Calculated properties

We ran rMS-RPBEl on a (010) slab of Ag1 Hf1 In1 S3 in Cmcm (22.5 Å film) and found that its calculated bandgap energy is 0.5 eV.
We ran r²SCAN+SOC on a (001) slab of Hf5 Nb1 Ru6 in Immm (20.3 Å film) (remark: doubtful: it includes the strain energy of another functional's geometry) and found that its surface formation energy is 2.3 J m⁻².
When a film with its surfaces parallel to the (0001) planes of Co3 Ti1 (about 8 Å thick) is calculated with DFT (PBEsol), the magnetic moment per atom is 0.8 μ_B/atom.
When a 2D slab of I2 Nb1 Se1 Te1 in C2/m (1 layer) is calculated with MACE-MPA-0+D3(BJ) (machine-learned potential), the formation energy per atom is -0.6 eV atom⁻¹.
We ran DFT (r2SCAN) on a (100) slab of Ag2 Cu1 Sb1 Se4 in I-42m (5.7 Å film) and found that its DOS near E$_F$ (about ±0.2 eV) is 0.487 states/eV per atom.
When the point defect $\mathrm{Hf_{Ti}}$ (8-fold site) in Co5 Mo1 Ti6 in Immm (1 in 12) is calculated with MACE-MPA-0 (machine-learned potential), the ΔE$_{sub}$ is 0.1 eV.
We ran hybrid DFT (HSE06) on a (110) slab of C1 N1 Nb1 Ti1 in I4$_1$md (9.2 Å film) and found that its calculated bandgap energy is 0.0 eV.
When Y4Po3Te in Pm-3m is calculated with DFT (PBEsol) (remark: doubtful: the cell and its end members may not have kept one structure), the excess enthalpy over a mechanical mixture of Fm-3m YPo and Fm-3m YTe is 7.793 meV atom⁻¹.
We ran DFT (r2SCAN) on the point defect $\mathrm{V_{Ir}}$ (q = 0) (next to 2 Co, 8 Ir and 2 Ni) in Co1 Ir6 Ni1 in C2/m (32-atom cell, from the pure elements) (remark: doubtful: it includes the strain energy of another functional's geometry) and found that its defect formation energy is 2.2 eV.
We ran hybrid DFT (HSE06) on a (010) slab of Ca1 Cu1 La1 Te3 in P2$_1$/m (6.4 Å film) and found that its calculated direct band gap is 1.102 eV.
We ran r²SCAN50 on Cd2 Hg2 Mg3 Se10 Zn3 in Pm (remark: doubtful) and found that its k at 193 nm is 1.062.
When a (10-10) slab of Mo1 Si1 Ta1 in P-62m (6.0 Å film) is calculated with r²SCAN+SOC, the DOS near E$_F$ (about ±0.2 eV) is 0.592 states/eV per atom.
We ran DFT (PBEsol) on a (110) slab of Cd1 Sn4 Te5 in I4 (13.9 Å film) and found that its DOS near E$_F$ (about ±0.2 eV) is 0.112 states/eV per atom.
We ran hybrid DFT (HSE06) on the point defect $\mathrm{V_{F}}$ (q = 0) in F3 Se1 Sr3 in R-3 (28-atom cell) and found that its calculated widest gap in the density of states around E$_F$ is 1.877 eV, its calculated energy gap between occupied and unoccupied states is 0.996 eV, its net spin magnetic moment per cell is 1 μ_B and its largest local magnetic moment (spin contribution) is 0.021 μ_B.
When a (110) slab of Al5 Co1 Ni2 Ru2 in P4mm (4.2 Å film) is calculated with MACE-MPA-0 (machine-learned potential), the surface formation energy is 2.0 J m⁻².
When a sheet of AlPSiS in P3m1 (3 layers) is calculated with DFT (LDA) (remark: doubtful), the electron affinity (EA) is 6.0 eV.
We ran DFT (LDA) on the point defect $\mathrm{Cd_{i}}$ (q = 0) in Cd1 Mg4 O6 Zn1 in Cm (36-atom cell, from the pure elements) (remark: doubtful: it includes the strain energy of another functional's geometry) and found that its defect formation energy is 3.7 eV.
We ran r²SCAN+SOC on the point defect $\mathrm{V_{Se}}$ (q = 0) in Se1 Te1 Y2 in P4mm (32-atom cell, from the pure elements) (remark: doubtful: it includes the strain energy of another functional's geometry) and found that its defect formation energy is 4.3 eV.
When a (010) slab of Cs3 Na1 Te4 in Immm (16.1 Å film) is calculated with DFT (PBEsol), the surface formation energy is 0.3 J m⁻².
When a (001) slab of Mo1 Si1 Zr1 in Pnma (4.1 Å film) is calculated with HSE03, the calculated bandgap energy is 0.0 eV.
When Ni substituting for Al (site 2 of 3) in SrGa2Al6 in P4/mmm (1 in 24) is calculated with DFT (r2SCAN), the a is 4.113 Å, the unit-cell edge length c is 9.806 Å, the average bond length at the dopant site (12 nearest neighbors) is 2.804 Å and the relative change in volume per atom is -1.401 %.
We ran DFT (PBEsol) on the point defect $\mathrm{Mn_{Co}}$ in Co1 Cu2 Ni2 in P-3m1 (1 in 7) and found that its ΔE$_{sub}$ is 0.0 eV.
We ran DFT (r2SCAN) on the (100) surface of Rb2ZnAsH in P21/m (13.4 Å film) and found that its VBM depth below vacuum is 2.3 eV.
We ran DFT (r2SCAN) on Al5 Ni3 Pt2 in P4/mmm and found that its DOS near E$_F$ (about ±0.2 eV) is 0.376 states/eV per atom.